Calculated properties

Sc8RhIn3 (P6_3mc) by r²SCAN => intraband plasma frequency 0.95 eV, root-mean-square Fermi velocity 1.98 ×10⁵ m/s, ρ·λ 118 ×10⁻¹⁶ Ω m², lowest free-carrier plasma energy 0.77 eV, maximum Drude plasma frequency 1.02 eV, electrical resistivity times electron mean free path (ρ·λ) for transport along the best axis 104 ×10⁻¹⁶ Ω m²
CaNi2SiP (P4/nmm) by r²SCAN => intraband plasma frequency 4.91 eV, root-mean-square Fermi velocity 5.01 ×10⁵ m/s, ρ·λ 10.7 ×10⁻¹⁶ Ω m², lowest free-carrier plasma energy 4.84 eV, maximum Drude plasma frequency 4.94 eV, electrical resistivity times electron mean free path (ρ·λ) for transport along the best axis 10.3 ×10⁻¹⁶ Ω m²
AuGe2S2 (C2/m) by r2SCAN+rVV10 => intraband plasma frequency 2.33 eV, root-mean-square Fermi velocity 3.80 ×10⁵ m/s, ρ·λ 42.9 ×10⁻¹⁶ Ω m², lowest free-carrier plasma energy 0.83 eV, maximum Drude plasma frequency 3.33 eV, electrical resistivity times electron mean free path (ρ·λ) for transport along the best axis 23.1 ×10⁻¹⁶ Ω m²
V6Zn (R-3) by r²SCAN => intraband plasma frequency 2.58 eV, root-mean-square Fermi velocity 1.86 ×10⁵ m/s, ρ·λ 15.1 ×10⁻¹⁶ Ω m², lowest free-carrier plasma energy 2.22 eV, maximum Drude plasma frequency 3.17 eV, electrical resistivity times electron mean free path (ρ·λ) for transport along the best axis 9.98 ×10⁻¹⁶ Ω m²
NbPd4Au2 (P1) by r²SCAN => intraband plasma frequency 2.69 eV, root-mean-square Fermi velocity 2.96 ×10⁵ m/s, ρ·λ 23.0 ×10⁻¹⁶ Ω m², lowest free-carrier plasma energy 2.00 eV, maximum Drude plasma frequency 3.49 eV, electrical resistivity times electron mean free path (ρ·λ) for transport along the best axis 15.7 ×10⁻¹⁶ Ω m²
Zr3RhAu2Al3 (P-62m) by r²SCAN => intraband plasma frequency 2.77 eV, root-mean-square Fermi velocity 3.60 ×10⁵ m/s, ρ·λ 25.2 ×10⁻¹⁶ Ω m², lowest free-carrier plasma energy 2.05 eV, maximum Drude plasma frequency 3.82 eV, electrical resistivity times electron mean free path (ρ·λ) for transport along the best axis 12.4 ×10⁻¹⁶ Ω m²
Hf2Sb3Te (Cm) by r2SCAN+rVV10 => intraband plasma frequency 2.97 eV, root-mean-square Fermi velocity 4.65 ×10⁵ m/s, ρ·λ 27.4 ×10⁻¹⁶ Ω m², lowest free-carrier plasma energy 2.46 eV, maximum Drude plasma frequency 3.35 eV, electrical resistivity times electron mean free path (ρ·λ) for transport along the best axis 21.3 ×10⁻¹⁶ Ω m²
Fe5As (Cmmm) by r²SCAN => intraband plasma frequency 4.85 eV, root-mean-square Fermi velocity 4.11 ×10⁵ m/s, ρ·λ 10.6 ×10⁻¹⁶ Ω m², lowest free-carrier plasma energy 4.42 eV, maximum Drude plasma frequency 5.21 eV, electrical resistivity times electron mean free path (ρ·λ) for transport along the best axis 8.68 ×10⁻¹⁶ Ω m²
CaMgRh (Pnma) by r²SCAN => intraband plasma frequency 3.61 eV, root-mean-square Fermi velocity 5.39 ×10⁵ m/s, ρ·λ 21.8 ×10⁻¹⁶ Ω m², lowest free-carrier plasma energy 3.44 eV, maximum Drude plasma frequency 3.85 eV, electrical resistivity times electron mean free path (ρ·λ) for transport along the best axis 19.1 ×10⁻¹⁶ Ω m²
Ba2YS3 (C2/m) by r2SCAN+rVV10 => intraband plasma frequency 3.33 eV, root-mean-square Fermi velocity 6.36 ×10⁵ m/s, ρ·λ 28.9 ×10⁻¹⁶ Ω m², lowest free-carrier plasma energy 3.23 eV, maximum Drude plasma frequency 3.39 eV, electrical resistivity times electron mean free path (ρ·λ) for transport along the best axis 28.1 ×10⁻¹⁶ Ω m²
U2Mo (Fmmm) by r²SCAN => intraband plasma frequency 4.05 eV, root-mean-square Fermi velocity 2.79 ×10⁵ m/s, ρ·λ 9.52 ×10⁻¹⁶ Ω m², lowest free-carrier plasma energy 2.99 eV, maximum Drude plasma frequency 4.75 eV, electrical resistivity times electron mean free path (ρ·λ) for transport along the best axis 7.20 ×10⁻¹⁶ Ω m²
BaPdZn6 (P4/mmm) by r²SCAN => intraband plasma frequency 5.08 eV, root-mean-square Fermi velocity 6.50 ×10⁵ m/s, ρ·λ 13.4 ×10⁻¹⁶ Ω m², lowest free-carrier plasma energy 3.96 eV, maximum Drude plasma frequency 5.56 eV, electrical resistivity times electron mean free path (ρ·λ) for transport along the best axis 11.2 ×10⁻¹⁶ Ω m²